Calculated properties

Formula, Space group, Case, Theory, Remark, Result
wurtzite ZnS, -, -1.2% biaxial strain in the (11-20) plane, GGA-PBE, -, E(ε) − E(0) 2.520 meV per atom; average of the two in-plane principal stresses (tension taken as positive) -1.555 GPa
Hg₂SeS, P4̄m2, -, GGA-PBEsol, -, polycrystalline shear modulus in the Voigt-Reuss-Hill approximation 14.16 GPa; E_VRH 39.16 GPa; C11 81.69 GPa; C12 35.08 GPa; C13 50.55 GPa; C33 66.12 GPa
Cd2Hg2ZnTe5, R3m, -, MACE-MPA-0 (machine-learned potential), -, volume per atom 35.5 Å³ per atom
KLiTe₂, P6₃/mmc, -, LDA, doubtful: it includes the strain energy of another functional's geometry, E_f -0.66 eV per atom